Simulation summary

GaP (F-43m) with Ge on 6.25% of the P sites (1.5×10²¹ cm⁻³), periodic array of neutral dopants, at the undoped r2SCAN lattice, no spin-orbit coupling
functional: TASK on r2SCAN geometries
remark: the same calculation in HSE06 missed its lab check; the mass is rough, as the band is strongly mixed
free-hole optical mass m_opt: 0.450 m_0
ωp (unscreened): 2.17 eV

MoTe2 (2H polytype, P63/mmc) containing 5.4×10²⁰ Nb atoms per cm³ on 4.17% of its Mo lattice sites, bulk layered material, ordered neutral dopants, lattice constants fixed at pristine r2SCAN+rVV10 values, SOC neglected
functional: HSE06 on r2SCAN+rVV10 geometries
remark: this method missed its lab check; the sampled k-points may miss some valleys
free-hole optical mass m_opt: 1.15 m_0
ωp (unscreened): 0.806 eV

F-43m phase of BP with Si-for-P substitution at 3.12% of the P positions (doping level 1.3×10²¹ cm⁻³), non-SOC calculation, ordered array of neutral impurities, host at its undoped r2SCAN lattice constants
functional: TASK on r2SCAN geometries
remark: the same calculation in HSE06 missed its lab check
free-hole optical mass m_opt: 0.385 m_0
ωp (unscreened): 2.19 eV

F-43m phase of GaP with Be-for-Ga substitution at 6.25% of the Ga positions (doping level 1.5×10²¹ cm⁻³), non-SOC calculation, ordered array of neutral impurities, host at its undoped r2SCAN lattice constants
functional: r2SCAN
remark: the same calculation in HSE06 missed its lab check
free-hole optical mass m_opt: 0.493 m_0
ωp (unscreened): 2.08 eV

Ge (Fd-3m) with Zn on 0.781% of the Ge sites (3.4×10²⁰ cm⁻³), periodic array of neutral dopants, at the undoped r2SCAN lattice, no spin-orbit coupling, conduction band edge taken at L
functional: r2SCAN
remark: the same calculation in HSE06 missed its lab check; the mass is rough, as the band is strongly mixed
free-hole optical mass m_opt: 0.302 m_0
ωp (unscreened): 1.77 eV

InAlP2 (P-4m2) with Mg on 6.25% of the In sites (6.8×10²⁰ cm⁻³), ordered alloy, periodic array of neutral dopants, at the undoped r2SCAN lattice, no spin-orbit coupling
functional: LAK on r2SCAN geometries
remark: the same calculation in HSE06 missed its lab check
free-hole optical mass m_opt: 0.735 m_0
ωp (unscreened): 1.13 eV